{"formula": "AuSi", "sg": "Cmcm", "case": "(110) surface", "xc": "r²SCAN", "electron work function [eV]": 4.33}
{"formula": "Laves phase Mg2Cu3Si", "case": "(10-10)-oriented surface", "xc": "r²SCAN", "electron work function [eV]": 4.00}
{"formula": "Hf2Ti3Si4", "sg": "P41212", "case": "(101)-oriented surface", "xc": "r²SCAN", "electron work function [eV]": 4.53}
{"formula": "TaMnPt6", "sg": "P4/mmm", "case": "(112)-oriented surface", "xc": "r²SCAN", "electron work function [eV]": 5.28}
{"formula": "CsPt4Ge4", "sg": "I4/m", "case": "(130) surface", "xc": "r²SCAN", "electron work function [eV]": 3.66}
{"formula": "Zr2Ti3Si4", "sg": "P21/c", "case": "(30-2)-oriented surface", "xc": "r²SCAN", "electron work function [eV]": 3.89}
{"formula": "ScMgIn", "sg": "P63/mmc", "case": "(10-12)-oriented surface", "xc": "r²SCAN", "electron work function [eV]": 3.87}
{"formula": "Cr3Si-type trimolybdenum silicide", "case": "(210)-oriented surface", "xc": "r²SCAN", "electron work function [eV]": 4.43}
{"formula": "EuGdPd2P2", "sg": "P63/mmc", "case": "(11-28)-oriented surface", "xc": "r²SCAN", "electron work function [eV]": 3.70}
{"formula": "Nb2Co3Ga", "sg": "P63/mmc", "case": "(10-11)-oriented surface", "xc": "r²SCAN", "electron work function [eV]": 3.96}
{"formula": "Y6C2N", "sg": "C2/m", "case": "(10-1)-oriented surface", "xc": "r2SCAN+D4", "electron work function [eV]": 3.19}
{"formula": "ScNiZn", "sg": "Cmcm", "case": "(001)-oriented surface, NM calculation", "xc": "r²SCAN", "electron work function [eV]": 3.91}
{"formula": "Ir4CuB3", "sg": "Pmmm", "case": "(016) surface", "xc": "r²SCAN", "electron work function [eV]": 5.40}
{"formula": "Sr3Pt2", "sg": "R-3", "case": "(10-11)-oriented surface", "xc": "r2SCAN+rVV10", "electron work function [eV]": 2.81}
{"formula": "Cu4Ag3", "sg": "I4/mmm", "case": "(107) surface", "xc": "r²SCAN", "electron work function [eV]": 4.55}
{"formula": "Zr3Ge2", "sg": "P4/mbm", "case": "(201)-oriented surface", "xc": "r²SCAN", "electron work function [eV]": 4.01}
{"formula": "pentavanadium trisilicide", "sg": "I4/mcm", "case": "(411)-oriented surface", "xc": "r²SCAN", "electron work function [eV]": 4.28}
{"formula": "AuCd7Sb16", "sg": "I222", "case": "(010) surface", "xc": "r2SCAN+rVV10", "electron work function [eV]": 4.57}
{"formula": "SrPd5", "sg": "P6/mmm", "case": "(20-21) surface", "xc": "r²SCAN", "electron work function [eV]": 3.97}
{"formula": "Zr3Ge", "sg": "P42/n", "case": "(211)-oriented surface", "xc": "r²SCAN", "electron work function [eV]": 3.99}
{"formula": "Li2AgSn2", "sg": "I41/amd", "case": "(103)-oriented surface", "xc": "r²SCAN", "electron work function [eV]": 3.81}
{"formula": "SrCu3Si2", "sg": "C2/m", "case": "(100)-oriented surface", "xc": "r²SCAN", "electron work function [eV]": 3.39}
{"formula": "vanadium(IV) oxide", "sg": "C2", "case": "(001)-oriented surface", "experimental value": "VO2 (P21/c): work function 4.81 eV", "xc": "r²SCAN", "electron work function [eV]": 5.08}
{"formula": "TaTe5", "sg": "Cmcm", "case": "(021)-oriented surface", "xc": "vdW-DF3-opt2", "electron work function [eV]": 4.61}